First-principles data

SiO2 on Si(001) under 1.5% biaxial compression, Si dangling bond (backed by three Si, a model of the Pb1 centre) near the interface, 1.0 Å into Si from interface 1, E_F = E_VBM(Si), H2 molecule reference by HSE06 (remark: one site in one model; not checked against measurements) → E_f from the H-passivated site, q = +1 0.97 eV, E_f from the H-passivated site, q = 0 1.00 eV, E_f from the H-passivated site, q = -1 1.95 eV